PBEsol predicts that monoclinic V2Co3Pt [C2] has an atomic volume of 12 A^3/atom.

v2-sregTM gives monoclinic ZrTa7C4 [Pm] a density of electronic states g(E) within roughly 0.4 eV on either side of the Fermi level of 0.462 states/eV per atom.